Computed values

| Crystal | Space group | System | Theory | Remark | Result | measured |
|---|---|---|---|---|---|---|
| tetragonal Ag₂CdI₄ (silver cadmium iodide) | P4̄2m | - | DFT-r2SCAN | - | volumetric mass density 5.157 g/cm^3; ⟨d_NN⟩ 2.829 Å; cell length a 6.520 Å; lattice parameter c 6.330 Å; mean Cd-site bond distance (CN = 4) 2.822 Å | - |
| hexagonal PbAt₂ | P6₃mc | - | DFT (LDA) | - | min. optical phonon freq. at Γ (imag. as negative) 14.45 cm-1 | - |
| monoclinic nickel diphosphide | - | - | DFT-PBEsol | - | S-wave velocity of the polycrystalline material 3.897 km s⁻¹; Debye temperature from elastic constants 532.1 K | - |
| hexagonal IrRhZn₄Si₂ | P6̄m2 | - | DFT (LDA) | - | E_f -0.41 eV/atom | - |
| rhombohedral GeAs₂Te₄ | R3̄m | -1.2% biaxial strain in the (0001) plane | r²SCAN+rVV10 | - | cell length a 4.037 Å; lattice parameter c 40.80 Å; volumetric mass density 6.340 g/cm^3; ⟨d_NN⟩ 2.858 Å; minimum first-shell distance around As 2.814 Å; distance from arsenic to the furthest atom in its first coordination sphere 2.988 Å | unstrained GeAs2Te4 (trigonal, R-3m): a = 4.083, c = 40.38 Å, density = 6.26 g/cm³ (X-ray density) |
| monoclinic Sr₄TiSnO₈ | C2/m | - | DFT-PBEsol | - | static relative permittivity 25.9 | - |
| orthorhombic ordered Hf₁.₅Ti₀.₅Sn | Fmm2 | - | DFT-PBEsol | doubtful | volumetric mass density 10.86 g/cm^3 | - |
| HfZrNbTe6 | P3m1 | +1.6% biaxial strain in the (0001) plane | r²SCAN+rVV10 | - | cell length a 3.944 Å; lattice parameter c 20.11 Å; volumetric mass density 6.915 g/cm^3; ⟨d_NN⟩ 2.874 Å; minimum first-shell distance around Zr 2.897 Å; distance from zirconium to the furthest atom in its first coordination sphere 2.898 Å | - |
| β-WB | Cmcm | +1.2% uniaxial strain along [010] | DFT-HSE06 | without LO-TO splitting | highest optical phonon frequency at Γ 681 cm-1 | - |
| orthorhombic Sc₅InN₆ | Pmmm | - | DFT (LDA) | doubtful: it includes the strain energy of another functional's geometry | E_f -1.92 eV/atom | - |
| MAX-phase niobium gallium carbide | - | +2.4% biaxial strain in the (10-10) plane | DFT-PBEsol | - | min. optical phonon freq. at Γ (imag. as negative) 75.79 cm-1 | - |
| tetragonal YNi₂Si₂ | I4/mmm | +2% biaxial strain in the (110) plane | PET-OMAD-S (machine-learned potential) | - | min. optical phonon freq. at Γ (imag. as negative) 126.5 cm-1 | - |
| ScCdAu4 | F-43m | - | DFT-HSE06 | - | DOS within ~0.2 eV of E_F 0.541 states/eV per atom | - |
| trigonal Sn₄Ge₇Si | P3m1 | -3% biaxial strain in the (0001) plane | DFT-HSE06 | - | calculated VBM–CBM gap 0.00 eV | - |
| monoclinic Ba₂Er₂O₅ | C2/m | - | mBEEF | - | largest on-site spin moment 2.775 μB | - |
| orthorhombic Ti₂TaGe₃ | Pmmm | - | MACE-MPA-0 (machine-learned potential) | - | E_f -0.25 eV/atom | - |